Calculated properties

Crystal, Symmetry, Method, DOS near E_F (about ±0.4 eV) [states/eV per atom]
Ga7P3Bi3Sb, R3m, r2SCAN+SOC, 0.090